With optB88-vdW, we obtain for VTaC2 (space group R3m) (cell parameters taken from TaSiC2) a DOS within ~0.2 eV of E_F of 0.508 states/eV per atom and a mean Fermi velocity ⟨v_F⟩ of 3.598 10⁵ m/s.
With r²SCAN, we obtain for B11 AgZr (+3.6% strain applied along the [110] axis) a DOS within ~0.2 eV of E_F of 0.541 states/eV per atom, a mean Fermi velocity ⟨v_F⟩ of 4.726 10⁵ m/s, a Drude plasma energy ħω_p averaged over directions of 4.307 eV, a (ρλ)_avg over directions of 14.16 10⁻¹⁶ Ω m², an energy difference ΔE with respect to the unstrained lattice of 10.84 meV atom⁻¹ and a σ_uniaxial (tensile > 0) of 4.849 GPa.
Calculations on Al4CuRu (space group I422) with r²SCAN yield a DOS within ~0.2 eV of E_F of 0.459 states/eV per atom, a Drude plasma energy ħω_p averaged over directions of 5.921 eV, a basal-plane Drude plasma energy ħω_p of 6.579 eV, a ħω_p,c of 4.312 eV, a (ρλ)_avg over directions of 9.664 10⁻¹⁶ Ω m² and a ρ_0λ within the basal plane of 7.897 10⁻¹⁶ Ω m².
Calculations on β′-ZnCu ((111) biaxial strain, ε = +2%) with r²SCAN yield a DOS within ~0.2 eV of E_F of 0.237 states/eV per atom, a mean Fermi velocity ⟨v_F⟩ of 13.43 10⁵ m/s, a Drude plasma energy ħω_p averaged over directions of 9.866 eV, a basal-plane Drude plasma energy ħω_p of 9.841 eV, a ħω_p,c of 9.916 eV and a (ρλ)_avg over directions of 7.125 10⁻¹⁶ Ω m².
Calculations on Ru3Al (space group Pm-3n) with PBEsol (remark: doubtful) yield a DOS within ~0.2 eV of E_F of 1.169 states/eV per atom.
Calculations on L21 AlRu2Nb (under an applied pressure of 3 GPa) with LDA yield a DOS within ~0.2 eV of E_F of 0.092 states/eV per atom.
With r²SCAN, we obtain for AlAg (space group P3m1) (remark: doubtful) a DOS within ~0.2 eV of E_F of 0.267 states/eV per atom and a mean Fermi velocity ⟨v_F⟩ of 7.696 10⁵ m/s.
With PBEsol, we obtain for SnAg2Au (space group P3m1) a DOS within ~0.2 eV of E_F of 0.283 states/eV per atom, an elastic constant C11 of 114.2 GPa, an elastic constant C12 of 91.51 GPa, an elastic constant C13 of 82.84 GPa, an elastic constant C33 of 147.3 GPa and an elastic constant C44 of -0.90 GPa.
Calculations on Al2PtRh (space group P4/mmm) with r²SCAN yield a DOS within ~0.2 eV of E_F of 0.382 states/eV per atom, a mean Fermi velocity ⟨v_F⟩ of 6.180 10⁵ m/s, an elastic constant C11 of 219.3 GPa, an elastic constant C12 of 238.8 GPa, an elastic constant C13 of 158.7 GPa and an elastic constant C33 of 335.1 GPa.
With r²SCAN, we obtain for phi-In2Ag (space group I4/mcm) a DOS within ~0.2 eV of E_F of 0.377 states/eV per atom.
Calculations on β-cobalt aluminide with PBE yield a DOS within ~0.2 eV of E_F of 0.430 states/eV per atom and a mean Fermi velocity ⟨v_F⟩ of 2.779 10⁵ m/s.
Calculations on VZrC2 (space group R3m) with PBEsol yield a DOS within ~0.2 eV of E_F of 0.608 states/eV per atom, a mean Fermi velocity ⟨v_F⟩ of 2.642 10⁵ m/s, a shear modulus (VRH average) of 47.78 GPa, a VRH-averaged elastic modulus E of 131.6 GPa, an elastic constant C11 of 258.3 GPa and an elastic constant C12 of 144.6 GPa.
Calculations on Ga2Zn (space group Fm-3m) with LDA yield a DOS within ~0.2 eV of E_F of 0.323 states/eV per atom.
With RPBE, we obtain for Ti2CGe MAX phase (space group P63/mmc) (-0.75% uniaxial strain along [0001]) a DOS within ~0.2 eV of E_F of 0.423 states/eV per atom, an energy difference ΔE with respect to the unstrained lattice of 0.596 meV atom⁻¹ and a σ_uniaxial (tensile > 0) of -1.760 GPa.
Calculations on ZrTiN (space group P4/nmm) with PBEsol yield a DOS within ~0.2 eV of E_F of 0.809 states/eV per atom, a Drude plasma energy ħω_p averaged over directions of 4.759 eV, a basal-plane Drude plasma energy ħω_p of 4.808 eV, a ħω_p,c of 4.661 eV, a (ρλ)_avg over directions of 8.896 10⁻¹⁶ Ω m² and a ρ_0λ within the basal plane of 8.685 10⁻¹⁶ Ω m².
Calculations on Ti2CS (space group P63/mmc) (-2% biaxial strain in the (0001) plane) with r²SCAN yield a DOS within ~0.2 eV of E_F of 0.225 states/eV per atom, an energy difference ΔE with respect to the unstrained lattice of 12.70 meV atom⁻¹ and a mean in-plane stress (negative in compression) of -8.437 GPa.